Compound; Theory; Remark; Result
InAs0.875Sb0.125/InAs0.5Sb0.5 on InAs(110); HSE06 + SOC; -; "band offset CBM(InAs0.5Sb0.5) − CBM(InAs0.875Sb0.125) 0.342 eV; computed Eg(InAs0.875Sb0.125) 0.151 eV"
AlGaN (Al content 81.25%)/AlN, pseudomorphic on In0.0625Al0.9375N(10−10); HSE06 + SOC; -; "band offset CBM(AlN) − CBM(Al0.8125Ga0.1875N) 0.314 eV; computed Eg(Al0.8125Ga0.1875N) 5.063 eV; computed Eg(AlN) 5.550 eV"
AlAs/Al0.5Ga0.5As on GaAs(001); HSE06 + SOC; -; "band offset CBM(Al0.5Ga0.5As) − CBM(AlAs) 0.281 eV; band offset VBM(AlAs) − VBM(Al0.5Ga0.5As) -0.297 eV; computed Eg(AlAs) 1.971 eV; computed Eg(Al0.5Ga0.5As) 1.956 eV"
Ba0.5Sr0.5Hf0.25Sn0.75O3/KTaO3, pseudomorphic on KTaO3(001); a dielectric-dependent hybrid + SOC; this method failed a lab check: barrier for electrons; band offset CBM(KTaO3) − CBM(Ba0.5Sr0.5Hf0.25Sn0.75O3) -1.199 eV
InAs/GaPSb (Sb content 93.75%), pseudomorphic on InAs(110); HSE06 + SOC; -; "band offset CBM(GaP0.0625Sb0.9375) − CBM(InAs) 0.840 eV; band offset VBM(InAs) − VBM(GaP0.0625Sb0.9375) -0.578 eV; computed Eg(InAs) 0.300 eV; computed Eg(GaP0.0625Sb0.9375) 0.563 eV"
In0.125Al0.8125Ga0.0625N/In0.125Al0.4375Ga0.4375N, pseudomorphic on GaN(0001); HSE06 + SOC; -; "band offset CBM(In0.125Al0.4375Ga0.4375N) − CBM(In0.125Al0.8125Ga0.0625N) -0.476 eV; computed Eg(In0.125Al0.8125Ga0.0625N) 4.217 eV; computed Eg(In0.125Al0.4375Ga0.4375N) 3.548 eV"
AlGaAs (Al content 12.5%)/Ge, pseudomorphic on Ge(110); HSE06 + SOC; this method failed a lab check: barrier for electrons; band offset CBM(Ge) − CBM(Al0.125Ga0.875As) -0.051 eV
CdSSe (Se content 93.75%)/AlSb, pseudomorphic on Zn0.5625Mg0.4375Te(110); HSE06 + SOC; this method failed a lab check: barrier for electrons; band offset CBM(AlSb) − CBM(CdS0.0625Se0.9375) 1.394 eV